Computed values

When cubic ordered CdSe0.75S0.25 (Pm-3m) (under biaxial strain of +2% in the (001) plane) is calculated with GGA-PBEsol, the strain energy is 6.696 meV atom⁻¹ and the mean in-plane normal stress in the tension-positive convention is 2.508 GPa.
We ran GGA-PBEsol on Sr2MgB2S6 (C2/m) and found that its theoretical density is 3.047 g/cm³, its mean NN distance is 2.092 Å, its a-axis length is 10.97 Å, its cell length b is 6.310 Å, its cell parameter along the c axis is 7.375 Å and its conventional unit-cell parameter β is 118.0 deg.
As measured, NbC (NaCl type, Fm-3m) has a formation enthalpy of -33 kcal/mol (298 K). We ran GGA-PBEsol on hexagonal NbC (P-6m2) and found that its formation energy per atom is -0.21 eV per atom.
We ran GGA-PBE on L12 Cu3Au and found that its lowest q = 0 optical phonon frequency ν_opt (minus sign if imaginary) is 113.5 cm⁻¹.